compound, system, theory, remark, C44 [GPa], ν_VRH
joséite-B (Bi4Te2S), on the lattice of Sb4Te2S, PET-OMat-S+D3(BJ) (machine-learned potential), doubtful: it relaxed to a cell whose proportions differ from the given one's by over 8%, 49.64, 0.388